Simulation summary

Crystal  Theory  Remark  Result  lab value
cubic Ag(100)/rhombohedral Ba$_3$P$_2$O$_8$(0001) interface, fit 2  r2SCAN+rVV10 with HSE06 band edges  this method failed a lab check: a barrier's change between two metals on one substrate  Schottky barrier Φ$_n$ 4.53 eV; Schottky barrier Φ$_p$ 2.52 eV  -
Cd(0001) on PbWO4(001) (scheelite structure)  r2SCAN+rVV10 with HSE06 band edges  -  Schottky barrier Φ$_n$ 0.786 eV  -
interface between CuZn(110) and Al$_2$O$_3$(100) (β-gallia type)  r2SCAN+rVV10 with HSE06 band edges  -  Schottky barrier Φ$_n$ 3.00 eV  -
Fm-3m Al(100) on Fm-3m NaCl(100)  r2SCAN+rVV10 with HSE06 band edges  this method failed a lab check: a barrier's change between two metals on one substrate  Schottky barrier Φ$_n$ 2.70 eV; Schottky barrier Φ$_p$ 3.98 eV  -
monoclinic TaSb$_2$(20$\bar{1}$)/cubic CsH(100) interface  r2SCAN+rVV10 with HSE06 band edges  this method failed a lab check: a barrier's change between two metals on one substrate  Schottky barrier Φ$_n$ 2.68 eV; Schottky barrier Φ$_p$ 0.540 eV  -
P63/mcm Hf5Ge3(10-10) on Cmce BaB2Se6(001)  r2SCAN+rVV10 with HSE06 band edges  this method failed a lab check: a barrier's change between two metals on one substrate  Schottky barrier Φ$_n$ 1.24 eV; Schottky barrier Φ$_p$ 1.35 eV  -
interface between Lu and CdS(0001)  r2SCAN with HSE06 band edges  this method failed a lab check: a barrier's change between two contacts on one III–V crystal; this method failed a lab check: a barrier's change between two nitrides or other such compounds on Si or Ge  Schottky barrier Φ$_n$ 0.0679 eV; Schottky barrier Φ$_p$ 2.10 eV  -
Cu(111) on SiO2(100) (rutile structure)  r2SCAN+rVV10 with HSE06 band edges  -  Schottky barrier Φ$_n$ 2.42 eV  Cu on SiO2 (amorphous): Schottky barrier for electrons = 3.97 eV (film, SiO2 electron affinity taken as 0.9 eV, C-V)
Fm-3m Al(111) on Cmcm Al2TiO5(011)  r2SCAN+rVV10 with HSE06 band edges  this method failed a lab check: a barrier's change between two metals on one substrate  Schottky barrier Φ$_n$ 0.579 eV; Schottky barrier Φ$_p$ 4.14 eV  -
P21/m ZrTe3(001) on P4mm PbTiO3(100)  r2SCAN+rVV10 with HSE06 band edges  this method failed a lab check: a barrier's change between two metals on one substrate  Schottky barrier Φ$_n$ 2.27 eV; Schottky barrier Φ$_p$ 0.591 eV  -
monolayer SnO on Ru(0001)  r2SCAN+rVV10 with HSE06 band edges  this method failed a lab check: a barrier's change between two contacts, against spectra  Schottky barrier Φ$_n$ 1.70 eV; Schottky barrier Φ$_p$ 2.29 eV  -
cubic MgAu(110)/rhombohedral InF$_3$(0001) interface  r2SCAN+rVV10 with HSE06 band edges  this method failed a lab check: a barrier's change between two metals on one substrate  Schottky barrier Φ$_n$ 0.140 eV; Schottky barrier Φ$_p$ 6.30 eV  -
interface between Sb(0001) and scheelite-structured LiYF$_4$(112)  r2SCAN+rVV10 with HSE06 band edges  -  Schottky barrier Φ$_n$ 4.08 eV  -
Im-3m Nb(110) on Fd-3m CoAl2O4(110)  r2SCAN+rVV10 with HSE06 band edges  this method failed a lab check: a barrier's change between two metals on one substrate  Schottky barrier Φ$_n$ 2.22 eV; Schottky barrier Φ$_p$ 2.87 eV  -
interface between Pd(111) and rutile-structured MgF$_2$(110)  r2SCAN+rVV10 with HSE06 band edges  -  Schottky barrier Φ$_n$ 3.56 eV  -
monoclinic TaSb$_2$(001)/hexagonal BaAl$_2$O$_4$(0001) interface  r2SCAN+rVV10 with HSE06 band edges  this method failed a lab check: a barrier's change between two metals on one substrate  Schottky barrier Φ$_n$ 1.34 eV; Schottky barrier Φ$_p$ 4.30 eV  -
Fm-3m NiSi2(111) on Fd-3m C(100), fit 4  r2SCAN+rVV10 with HSE06 band edges  this method failed a lab check: a barrier's change between two metals on one substrate  Schottky barrier Φ$_n$ 4.27 eV; Schottky barrier Φ$_p$ 1.03 eV  -
P42/mnm TaO2(100) on Pnna BiNbO4(010)  r2SCAN+rVV10 with HSE06 band edges  this method failed a lab check: a barrier's change between two metals on one substrate  Schottky barrier Φ$_n$ 0.203 eV; Schottky barrier Φ$_p$ 3.94 eV  -
interface between Sr and GaSb(001)  r2SCAN with HSE06 band edges  this method failed a lab check: a barrier's change between two contacts on one III–V crystal; this method failed a lab check: a barrier's change between two nitrides or other such compounds on Si or Ge  Schottky barrier Φ$_n$ -0.152 eV; Schottky barrier Φ$_p$ 0.690 eV  -
Hf on GaAs(001)  r2SCAN with HSE06 band edges  this method failed a lab check: a barrier's change between two contacts on one III–V crystal; this method failed a lab check: a barrier's change between two nitrides or other such compounds on Si or Ge  Schottky barrier Φ$_n$ 0.567 eV; Schottky barrier Φ$_p$ 0.658 eV  Hf on GaAs: Schottky barrier for electrons = 0.72 eV (300 K), Schottky barrier for holes = 0.68 eV (300 K)
orthorhombic Y$_3$Ge$_4$(001)/hexagonal MnTe(0001) interface  r2SCAN+rVV10 with HSE06 band edges  this method failed a lab check: a barrier's change between two metals on one substrate  Schottky barrier Φ$_n$ 0.208 eV; Schottky barrier Φ$_p$ 0.857 eV  -
cubic ZrC(100)/orthorhombic Bi$_2$Al$_4$O$_9$(100) interface, fit 3  r2SCAN+rVV10 with HSE06 band edges  this method failed a lab check: a barrier's change between two metals on one substrate  Schottky barrier Φ$_n$ 2.16 eV; Schottky barrier Φ$_p$ 1.70 eV  -
cubic Cu(110)/orthorhombic BaSiN$_2$(010) interface, fit 2  r2SCAN+rVV10 with HSE06 band edges  this method failed a lab check: a barrier's change between two metals on one substrate  Schottky barrier Φ$_n$ 2.46 eV; Schottky barrier Φ$_p$ 1.68 eV  -
cubic Sc$_3$InN(111)/rhombohedral Ca$_2$Pt$_3$O$_8$(0001) interface  r2SCAN+rVV10 with HSE06 band edges  this method failed a lab check: a barrier's change between two metals on one substrate  Schottky barrier Φ$_n$ 0.960 eV; Schottky barrier Φ$_p$ 2.00 eV  -
cubic YB$_{12}$(100)/HfO$_2$(010) (Pbca) interface  r2SCAN+rVV10 with HSE06 band edges  this method failed a lab check: a barrier's change between two metals on one substrate  Schottky barrier Φ$_n$ 1.87 eV; Schottky barrier Φ$_p$ 4.14 eV  -
tetragonal Ta$_2$Ni(110)/cubic C(111) interface  r2SCAN+rVV10 with HSE06 band edges  this method failed a lab check: a barrier's change between two metals on one substrate  Schottky barrier Φ$_n$ 4.14 eV; Schottky barrier Φ$_p$ 1.17 eV  -
cubic HfRu(110)/orthorhombic Ba$_2$ZnAs$_2$(010) interface  r2SCAN+rVV10 with HSE06 band edges  this method failed a lab check: a barrier's change between two metals on one substrate  Schottky barrier Φ$_n$ 0.0437 eV; Schottky barrier Φ$_p$ 1.07 eV  -
Im-3m Cr(110) on P63mc CdS(10-10), fit 3  r2SCAN+rVV10 with HSE06 band edges  this method failed a lab check: a barrier's change between two metals on one substrate  Schottky barrier Φ$_n$ 0.112 eV; Schottky barrier Φ$_p$ 2.08 eV  -
I4/mmm TiGa3(001) on P4/nmm TmOI(001)  r2SCAN+rVV10 with HSE06 band edges  this method failed a lab check: a barrier's change between two metals on one substrate; 4f levels left out  Schottky barrier Φ$_n$ 0.734 eV; Schottky barrier Φ$_p$ 3.28 eV  -
cubic TiC(100)/cubic SiC$_2$N$_4$(100) interface  r2SCAN+rVV10 with HSE06 band edges  this method failed a lab check: a barrier's change between two metals on one substrate  Schottky barrier Φ$_n$ 3.62 eV; Schottky barrier Φ$_p$ 1.95 eV  -
cubic Cu(100)/hexagonal Sc$_2$O$_2$S(0001) interface  r2SCAN+rVV10 with HSE06 band edges  this method failed a lab check: a barrier's change between two metals on one substrate  Schottky barrier Φ$_n$ 0.979 eV; Schottky barrier Φ$_p$ 2.26 eV  -
hexagonal ThNi$_2$(0001)/hexagonal MoTe$_2$(0001) interface  r2SCAN+rVV10 with HSE06 band edges  this method failed a lab check: a barrier's change between two metals on one substrate  Schottky barrier Φ$_n$ 0.558 eV; Schottky barrier Φ$_p$ 0.650 eV  -